DFT results

We ran r²SCAN on the (101) surface of Sc2Co (I4/mcm) (6.3 Å film) and found that its density of states within about 0.2 eV of the Fermi level is 1.090 states/eV per atom.

We ran GGA-PBE on the (10-10) surface of rhombohedral RuNi (R-3m) (3.8 Å thick) and found that its density of states within about 0.2 eV of the Fermi level is 2.139 states/eV per atom.

We ran GGA-PBEsol on orthorhombic In4Al2B2SbAs7 (Amm2) and found that its formation energy is -0.06 eV/atom.

When a (11-20) slab of LuLa (t ≈ 11 Å, outermost La atoms replaced with Sc) is calculated with GGA-PBEsol, the work function is 3.27 eV.

When monoclinic Hf2TiSi3O12 (P2) is calculated with GGA-PBEsol, the density is 4.021 g/cm³, the mean distance to the nearest neighbour is 1.689 Å, the lattice constant a is 5.527 Å, the lattice constant b is 5.716 Å, the lattice constant c is 9.033 Å and the β of the conventional cell is 99.73 °.

We ran rSCAN on Cd substituting for Ga (next to 4 N) in Ga4N2PAs (P3m1) (25% Cd) and found that its density of states within about 0.4 eV of the Fermi level is 0.230 states/eV per atom.

We ran r²SCAN on a neutral C interstitial in Zr3C2 (R-3c) (30-atom cell) and found that its largest shift of a host atom is 0.140 Å.

We ran GGA-PBE on a neutral Sb-on-Te antisite (site 1 of 6) in a sheet of Bi3SbTe6 (20-atom cell, from the pure elements) and found that its formation energy is 1.22 eV.

When the neutral germanium self-interstitial in trigonal Ge2InSbSe5 (P3m1) (cell size N_atoms = 36) is calculated with LDA (remark: doubtful), the net spin moment of the cell is 0.000 μB.

When a substitutional antimony impurity at the niobium site in hexagonal TaNbS2Se2 (P-6m2) (1/4 substitution) is calculated with PBE+D3(BJ), the substitution energy is 3.85 eV.

When a neutral Sb-on-Ga antisite in GaAl2Sb3 (P3m1) (24-atom cell, from the pure elements) is calculated with PET-OMat-S (machine-learned potential), the formation energy is 1.53 eV.

We ran PBE0 on Sn substituting for P in Pd3P2S8 (P-3m1) (1 in 4) and found that its calculated gap between filled and empty levels is 0.000 eV.